| crystal | space group | case | functional | remark | result |
|---|---|---|---|---|---|
| a-Ga-Zn-O (cation ratio Ga:Zn = 1:1) | - | hydroxyl's O at interstitial H (charge -1; with two electrons trapped on metals) | HSE06 ΔSCF on r²SCAN geometries | a learned potential made the glass; some sites may ionize in a larger cell; most sites include a lasting rearrangement of the glass | scatter (1σ) of the core-level O 1s binding-energy shift (over 33 sites) 0.45 eV |
| elementary step CH3CH2OH* → CH3CH2O* + H* on the Ru(0001) surface precovered by 3.1 Me-amd nm⁻² | - | 1.59 nm² cell, Me-amd: N,N'-dimethylacetamidinate | rev-vdW-DF2 | this method missed its lab check on clean surfaces' barriers | activation barrier from the adsorbed reactant 0.72 eV; reverse activation barrier from the separately adsorbed products 0.93 eV |
| TiN | Fm-3m | In on Ti's site, rich limits set by the pure elements or spontaneous vacancies, ignoring other compounds | optB86b-vdW on r²SCAN geometries | not checked against measurements | solution energy (Ti-rich, In from bulk In) 5.28 eV; solution energy (N-rich, In from bulk In) 2.76 eV |
| amorphous In-Zn oxide (In:Zn = 5:1) | - | O atom (bonded to 3 In at 2.09 to 2.25 Å), defect-free, quenched sample 5 | DFT (r2SCAN) | such values missed their lab check; a learned potential made the glass | quadrupole coupling C_Q of ¹⁷O 3.65 MHz; field-gradient asymmetry η 0.36 |
| initially bare bixbyite Y2O3(111), after adsorbing 1.5 HBr per nm² | - | reaction HBr(g) → HBr(surface, split or whole), 1.94 nm² cell | RPBE//r²SCAN+rVV10 | not checked against measurements | mean reaction energy (from zero up to this coverage) -2.68 eV; mean reaction energy (from 0.5 per nm² up to this coverage) -2.63 eV |
| the reaction SiH2F* → SiH2* + F* on NiSi(010) | - | - | non-spin-polarized r²SCAN+rVV10//rev-vdW-DF2 | the same calculation in rev-vdW-DF2 missed its lab check; these minima needn't be the lowest | forward barrier from the local minimum just before the transition state 0.071 eV; reverse barrier from the local minimum just after the transition state 0.804 eV |
| reaction Mo((CH3)3CN)2(N(CH3)2)2* → Mo((CH3)3CN)(N(CH3)2)2* + (CH3)3CN* on Mo(110) precovered with 2.3 (CH3)3CN per nm² | - | slab cell with a surface area of 1.75 nm² | r²SCAN+rVV10//rev-vdW-DF2 | the same calculation in rev-vdW-DF2 missed its lab check on clean surfaces' barriers | activation barrier from the adsorbed reactant 0.89 eV |
| heavily tin-doped InAlP2 (P-4m2) with 12.5% indium-site substitution (1.4×10²¹ cm⁻³) | - | ordered-alloy model, periodic arrangement of neutral dopant atoms, cell size and shape as in the undoped r2SCAN bulk | DFT (r2SCAN) | not checked against measurements; rough, as the carriers share unlike valleys | mean linear lattice strain if the cell were freed 0.110 %; lattice strain along c if the cell were freed 0.591 %; lattice strain perpendicular to c if the cell were freed -0.130 %; linear lattice strain per dopant density 0.81 Å³; calculated change in the band gap from the dopants' lattice strain alone -0.019 eV |
| α-Al2O3 | R-3c | Nb on Al's site, net spin 1 μB at charge +1 and 2 μB at charge 0 | DD-r²SCAN | such values missed their lab check | vertical emission energy if radiative (electron capture at charge +1) 3.27 eV; vertical photoionization energy (electron release from charge 0) 5.77 eV; vertical emission energy if radiative (hole capture at charge 0) 4.38 eV; vertical photoionization energy (hole release from charge +1) 6.88 eV |
| amorphous phase of In-Ga-Zn-O with 1:3:6 cation stoichiometry | - | O atom (bonded to 1 In and 3 Zn; 3.34 Å from the defect) at an O vacancy (charge 0; the missing O was bonded to 1 Ga and 3 Zn; nearest metals Ga at 1.4 Å, Zn at 1.7 Å, Zn at 1.8 Å, Zn at 2.5 Å and Zn at 3.5 Å) | LAK on r²SCAN geometries | such values missed their lab check; a learned potential made the glass | quadrupole coupling C_Q of ¹⁷O 1.06 MHz |
| Ge on Ga's site with added H near the interface of Al2O3 on GaN(0001) | - | distance from interface 1 3.5 Å, within GaN, (0001) Ga-face in contact with Al2O3 | TASK | one site in one model; shallow levels aren't counted; the passivant doesn't stay bonded at the defect; its depth differs with its charge | stable charge with the Fermi level at the VBM of GaN 2 e; stable charge with the Fermi level at the CBM of GaN 0.00 e |
| V_O + F near the interface of a-La2O3 on a-SiO2 | - | 6.1 angstroms inside the La2O3 (amorphous) from interface 1 | HISS | one site in one model; includes a wider rearrangement of the stack; involves a charge at which the stack's own anions bond to each other; the same calculation in HSE06 missed its lab check | transition level above valence band of amorphous La2O3 (+3/+1) 1.80 eV |
| amorphous-phase Na2Si2O5 | - | reaction Na-O + NH3 → Na-NH2 + H-O of one molecule with one Na-O bond, on average for 3 bonds taken as representative | r²SCAN on r²SCAN+rVV10 geometries | the same calculation in r2SCAN+rVV10 missed its lab check on reaction energies; a learned potential made the glass; the search is unsure in glasses with a metal; many such bonds gave no path; at some sites the attacked bond doesn't fully break; at some sites it includes a lasting rearrangement of the glass | reaction energy (from the free gas and the empty glass, negative if favourable) 1.71 eV |
| amorphous phase of In-Ga-Zn-O with 10:1:1 cation stoichiometry | - | Ga atom (bonded to 4 O; to 5 O without the defect; 3.58 Å from the defect) at interstitial H (charge -1; as H on metal; nearest metals In at 1.8 Å, Zn at 2.2 Å, In at 2.8 Å, In at 3.2 Å and In at 3.2 Å) | HSE06 on r²SCAN geometries | such values missed their lab check; a learned potential made the glass; usually not the lowest form at this charge; includes a lasting rearrangement of the glass | quadrupole coupling C_Q of ⁷¹Ga 22.3 MHz |
| a-In-Zn-O (cation ratio In:Zn = 1:1) | - | Zn atom (bonded to 4 O; 2.34 Å from the defect) at interstitial H (charge -1; as a hydroxyl; nearest metals Zn at 2.3 Å, Zn at 2.5 Å, In at 2.8 Å, Zn at 3.3 Å and In at 3.3 Å) | DFT (r2SCAN) | such values missed their lab check; a learned potential made the glass; it may ionize in a larger cell; metals trap two of the electrons, and in HSE06 such forms are almost never as stable as charge +1 | quadrupole coupling C_Q of ⁶⁷Zn 31.2 MHz; field-gradient asymmetry η 0.15 |
| the gas-phase addition WOCl4 + HCOOH → W(HCOO)(OH)Cl4 | - | - | CCSD(T)//ωB97X-D3(BJ) | not checked against measurements | reaction enthalpy at 298 K 46.6 kJ/mol |